{"formula": "amorphous InGaZnO4 (cooled at 270 K/ps)", "case": "O atom (bonded to 1 Ga and 3 Zn; 3.77 Å from the defect) at an O vacancy holding one H (charge -1; as H on metal; the missing O was bonded to 2 In and 2 Ga; nearest metals Ga at 1.8 Å, Ga at 2.3 Å, In at 2.5 Å, Zn at 3.4 Å and In at 3.5 Å)", "xc": "DFT (r2SCAN)", "remark": "such values missed their lab check; a learned potential made the glass; the structure isn't a minimum in HSE06; it may ionize in a larger cell; metals trap two of the electrons, and in HSE06 such forms are almost never as stable as charge +1; includes a lasting rearrangement of the glass", "oxygen-17 quadrupolar coupling C_Q [MHz]": 1.51, "EFG tensor asymmetry": 0.52}
{"formula": "atomic N adsorbed on α-cristobalite SiO2(101) with 2.4 OSiMe3 and 2.4 OH per nm²", "case": "coverage 0.61 per nm², reacted: CH3N (with CH3 from the surface, on Si)", "xc": "HSE06-D3//r²SCAN+rVV10", "remark": "not checked against measurements; one of several forms of this termination; other products may be lower", "reactive adsorption energy from the gas (negative if exothermic) [eV]": -3.69}